DFT results

HSE predicts that HgBe$_3$S$_3$Te [P3m1] has a computed direct band gap of 1.332 eV.

HSE predicts that orthorhombic AgCNS [Pnnm] ([001] axis strained uniaxially by +2%) has a computed direct band gap of 3.566 eV.

HSE gives LiIn$_2$S$_3$I [Cm] (using the LiIn$_2$Se$_3$I cell parameters) a computed direct band gap of 2.303 eV.

r2SCAN+D3(BJ) predicts that Pt$_5$PdS$_{12}$ [C2/m] has a computed direct band gap of 0.917 eV.

HSE06+D3 gives C2H18CdN2O12S2 [P-1] (+1.6% biaxial strain in the (001) plane, other dimensions held) a computed direct band gap of 6.625 eV.

revM06 gives Cu4Hg2SnGeTe8 [Amm2] a computed direct band gap of 1.711 eV.

HSE predicts that HgZn4S3Se2 [Imm2] (+2.4% biaxial strain in the (100) plane, other dimensions held) has a computed direct band gap of 1.781 eV, a strain energy of 11.51 meV per atom and a ⟨σ$_∥$⟩ (tension positive) of 3.410 GPa.

HSE gives SiSeS [P2/m] a computed direct band gap of 0.986 eV.